Calculations on Ba2PtCuSb2 (space group P-6m2) with r2SCAN yield an electronic DOS in a window of about ±0.4 eV centered on the Fermi energy of 0.410 states/eV per atom. With r2SCAN, we obtain for orthorhombic VWBC (space group No. 31) (1 + 1 superlattice) an electronic DOS in a window of about ±0.4 eV centered on the Fermi energy of 0.296 states/eV per atom. With PBEsol, we obtain for Y4Ru2Zn2BC (space group P4/mmm) (1 + 1 superlattice) an electronic DOS in a window of about ±0.4 eV centered on the Fermi energy of 0.483 states/eV per atom. Calculations on ScInTe2 (space group R3m) with r2SCAN yield an electronic DOS in a window of about ±0.4 eV centered on the Fermi energy of 0.215 states/eV per atom. Calculations on tetragonal LaRh2Si2O (space group No. 139) with PBEsol yield an electronic DOS in a window of about ±0.4 eV centered on the Fermi energy of 0.404 states/eV per atom. With PBEsol, we obtain for tetragonal intermetallic BaZn2Bi2 (space group No. 139) an electronic DOS in a window of about ±0.4 eV centered on the Fermi energy of 0.267 states/eV per atom. Calculations on orthorhombic intermetallic Sc8FeRuCo2 (space group No. 18) (2 + 2 superlattice) with PBEsol yield an electronic DOS in a window of about ±0.4 eV centered on the Fermi energy of 1.069 states/eV per atom. Calculations on LaAmI6 (space group P-6) (1 + 1 superlattice) with PBEsol (remark: doubtful) yield an electronic DOS in a window of about ±0.4 eV centered on the Fermi energy of 0.984 states/eV per atom and a spin polarization around the Fermi energy of 82.18 %. Calculations on orthorhombic YLuGe2 (yttrium lutetium germanide) (space group No. 57) (2 + 2 superlattice) with r2SCAN yield an electronic DOS in a window of about ±0.4 eV centered on the Fermi energy of 0.444 states/eV per atom. With LDA, we obtain for rhombohedral intermetallic Ti3V3MoFe (space group No. 146) (1 + 1 superlattice) an electronic DOS in a window of about ±0.4 eV centered on the Fermi energy of 1.242 states/eV per atom. With PBEsol, we obtain for rhombohedral ordered Pt3Al0.5Ga0.5 (space group No. 166) (2 + 2 superlattice) an electronic DOS in a window of about ±0.4 eV centered on the Fermi energy of 0.582 states/eV per atom. Calculations on rhombohedral Gd2Ir3Rh3C2 (gadolinium iridium rhodium carbide) (space group No. 166) (1 + 1 superlattice) with r2SCAN yield an electronic DOS in a window of about ±0.4 eV centered on the Fermi energy of 0.385 states/eV per atom, a spin polarization around the Fermi energy of 1.08 % and a maximum local spin moment of 6.790 μB. Calculations on rock-salt InSb (space group Fm-3m) with TPSS yield an electronic DOS in a window of about ±0.4 eV centered on the Fermi energy of 0.603 states/eV per atom. Calculations on tetragonal intermetallic TaPd (space group No. 129) with PBEsol+SOC yield an electronic DOS in a window of about ±0.4 eV centered on the Fermi energy of 0.625 states/eV per atom. Calculations on Ta2VFe (space group P4/mmm) with PBEsol yield an electronic DOS in a window of about ±0.4 eV centered on the Fermi energy of 0.801 states/eV per atom, a spin polarization around the Fermi energy of 7.88 %, a maximum local spin moment of 0.479 μB, a magnetocrystalline anisotropy energy E_MCA (positive favors an easy axis) of -0.074 meV/atom, a K_MCA (> 0 for an easy axis) of -0.823 MJ/m³ and an orbital magnetic moment of the most magnetic element of 0.016 μB. Calculations on In8TeSeS2 (space group Pmm2) (2 + 2 superlattice) with r2SCAN (remark: doubtful) yield an electronic DOS in a window of about ±0.4 eV centered on the Fermi energy of 0.252 states/eV per atom. Calculations on trigonal ordered Mg0.5Zn1.5CoSn (space group No. 156) with TM yield an electronic DOS in a window of about ±0.4 eV centered on the Fermi energy of 0.494 states/eV per atom. Calculations on Hf4AgHgN2 (space group P-3m1) (2 + 2 superlattice) with HSE12+SOC yield an electronic DOS in a window of about ±0.4 eV centered on the Fermi energy of 0.285 states/eV per atom. With rSCAN, we obtain for monoclinic TaWAs2 (tantalum tungsten arsenide) (space group No. 14) (2 + 2 superlattice) an electronic DOS in a window of about ±0.4 eV centered on the Fermi energy of 0.391 states/eV per atom. Calculations on B2 MoW (space group Pm-3m) (1 + 1 superlattice) with optB88-vdW yield an electronic DOS in a window of about ±0.4 eV centered on the Fermi energy of 0.543 states/eV per atom, a Hill shear modulus of 132.7 GPa, a polycrystalline Young's modulus (Hill) of 344.2 GPa, a Poisson's ratio (Voigt–Reuss–Hill average) of 0.297, a speed of sound (longitudinal, polycrystalline) of 5.613 km s⁻¹ and a polycrystalline transverse sound velocity of 3.015 km s⁻¹. With HSE06, we obtain for orthorhombic ordered Al0.5In0.5B2 (space group No. 51) (2 + 2 superlattice) an electronic DOS in a window of about ±0.4 eV centered on the Fermi energy of 0.140 states/eV per atom. With v2-sregTM, we obtain for TiAg (space group Pmma) an electronic DOS in a window of about ±0.4 eV centered on the Fermi energy of 0.906 states/eV per atom, a spin polarization around the Fermi energy of 13.12 % and a maximum local spin moment of 0.871 μB. Calculations on tetragonal intermetallic Nb2MoRu4Ag (space group No. 123) with PBEsol yield an electronic DOS in a window of about ±0.4 eV centered on the Fermi energy of 0.774 states/eV per atom. With vdW-DF3-opt1, we obtain for InGaBiAs (space group Pmm2) (1 + 1 superlattice) an electronic DOS in a window of about ±0.4 eV centered on the Fermi energy of 0.140 states/eV per atom.